According to PBEsol ΔSCF on r2SCAN+rVV10 geometries, an N atom (in AlCl2H5HfN3; bonded to H, Al and Hf; donating an H bond to N) of the adsorbed product of the step Hf-N-H* + AlCl3 → Hf-N-AlCl2* + HCl (earlier: HfCl4 binds at N-H and loses Cl as HCl, then NH3 replaces the grafted group's Cl with NH2, releasing HCl (three times)) on β-Si3N4(0001) with 6.0 NH2 and 6.0 NH per nm² (coverage 0.67 per nm²) (remark: its lab check passed, but had no case like this; the product may have lower forms) has a N 1s binding energy (referenced to the vacuum level of the adsorbate-free surface, calibrated to one measured line) of 399.81 eV and a XPS chemical shift of N 1s from the substrate component of -0.74 eV.
According to RPBE, one adsorbed Ru atom on an Co(10-10) substrate has a distance to the closest Co atom at the transition state for the easiest surface hop of 2.28 Å, an adatom z coordinate at the saddle point of the easiest hop, with the clean surface's topmost atom at z = 0 of 1.38 Å, a Bader charge at the saddle point for the most favorable hop of -0.17 e and an abs(μ<sub>spin</sub>) on the adatom (Hirshfeld, easiest-hop saddle) of 2.07 Bohr magnetons.